First-principles data

Crystal; System; Theory; Minimum Cu-Rh internuclear distance [Å]; net Bader charge of the Cu solute atom [e]; GB expansion along the plane normal, referenced to the clean GB [Å]
Cu-decorated Σ3(112)/[11̄0] STGB in fcc-Rh; substituting for Rh, 1.41 solute atoms per nm²; r²SCAN; 2.57; 0.20; -0.03